{"compound": "SnGeHf2O8", "space_group": "Cmm2", "system": "neutral O-site vacancy (VO) (site 3 of 4), 24-atom cell", "method": "DFT (PBE)", "average outward movement of the atoms coordinating the defect site [Å]": -0.056, "largest displacement of a host atom [Å]": 0.401}